{"compound": "Zn₃Ge₂", "space_group": "P4/mbm, tetragonal", "system": "at 12 GPa", "method": "rSCAN", "density of states within about 0.2 eV of the Fermi energy [states/eV per atom]": 0.315}